DFT results

formula & system & functional & result \\
\hline
gaseous HfF4(NMe3) & - & PBE0-D3(BJ) & Hf-F bond length (central atom to ligand) 1.913 Å; Hf-N bond length (central atom to ligand) 2.432 Å; IAO net atomic charge on the central hafnium atom 1.90 e; net Bader charge on the Hf center 2.82 e \\
activated complex of the gas-phase reaction in which SiH2Cl2 silylates HfF4 to yield Hf(SiHCl2)F3 and HF & on the singlet potential energy surface & ωB97X-D3(BJ) & distance between the Hf and F atoms of the bond being broken 2.25 Å; Mayer bond order of the breaking Hf–F bond 0.34; distance between the H and Si atoms of the bond being broken 2.00 Å; Mayer bond order of the breaking H–Si bond 0.29; forming Hf–Si bond length 2.87 Å; Mayer bond order of the forming Hf-Si bond 0.40 \\
reaction intermediate of HfF4 + BH3 → HfHF3 + BH2F (ligand exchange, gas phase) & in the singlet state, with the new bonds and those yet to be cleaved & ωB97X-D3(BJ) & Hf–F distance (bond broken in the reaction) 2.15 Å; Hf-F MBO (bond broken on reaction) 0.42; B–H distance (bond broken in the reaction) 1.25 Å; B-H MBO (bond broken on reaction) 0.74; r(Hf–H) for the bond made in the reaction 2.22 Å; Hf–H Mayer BO (bond made in the reaction) 0.23 \\
the gas-phase ligand exchange HfF4 + Zn(C2H5)2 → Hf(C2H5)F3 + Zn(C2H5)F & - & ωB97X-D3(BJ) & reacting Hf-F bond length in reactant 1 1.90 Å; Mayer bond order of the reacting Hf-F bond in the first reactant 0.98; Hirshfeld partial charge on the Hf atom of the first reactant 1.07 e; r(Zn-C) for the reacting bond of reactant 2 1.96 Å; Zn–C Mayer bond order in the second reactant (reacting bond) 0.97; Hirshfeld charge on Zn in the second reactant 0.48 e \\
gas-phase ligand-exchange reaction HfF4 + AlH3 → HfHF3 + AlH2F & - & ωB97X-D3(BJ) & reacting Hf-F bond length in reactant 1 1.90 Å; Mayer bond order of the reacting Hf-F bond in the first reactant 0.98; Hirshfeld partial charge on the Hf atom of the first reactant 1.07 e; r(Al-H) for the reacting bond of reactant 2 1.59 Å; Al–H Mayer bond order in the second reactant (reacting bond) 0.95; Hirshfeld charge on Al in the second reactant 0.49 e \\
gaseous HfF4(NH3) & name: amminetetrafluorohafnium & ωB97X-D3(BJ) & Hf–F interatomic distance (central atom to ligand) 1.929 Å; Hf–N interatomic distance 2.425 Å; narrowest F–Hf–F angle 100 degrees; θ_max(F–Hf–F) 117 degrees; smallest F–Hf–N bond angle 80 degrees; maximum F-Hf-N angle 180 degrees \\